DFT results

Q: What does r²SCAN give for monoclinic Hf$_5$TaC$_6$ [C2/m]?
A: The G is 210 GPa and the Young's modulus E is 498 GPa.

Q: What does r²SCAN give for orthorhombic Nb$_5$Ga$_{13}$ [Cmmm]?
A: The G is 98 GPa and the Young's modulus E is 237 GPa.

Task: estimate the GGA-PBEsol result for monoclinic V$_2$Cr$_2$C$_3$ [C2/m].
Answer: G 155 GPa and Young's modulus E 383 GPa

Task: estimate the r²SCAN result for tetragonal NbRu [P4/mmm].
Answer: G 59 GPa and Young's modulus E 164 GPa

Q: What does r2SCAN+rVV10 give for tetragonal CuBe$_2$GaS$_4$ [I-42m]?
A: The G is 52 GPa and the Young's modulus E is 132 GPa.

Task: estimate the r²SCAN result for orthorhombic Zr$_2$Be$_2$Pb [Cmmm].
Answer: G 74 GPa and Young's modulus E 180 GPa

Task: estimate the r2SCAN+rVV10 result for α-boron.
Answer: G 211 GPa and Young's modulus E 478 GPa
As measured, B (phase not stated) has a shear modulus of 165.3 GPa (fiber). As measured, B (rhombohedral, R-3m) has a Young's modulus of 441 GPa.

Task: estimate the r2SCAN+U result for orthorhombic Sc$_2$TiO$_5$ [Cmc2$_1$].
Answer: G 72 GPa and Young's modulus E 189 GPa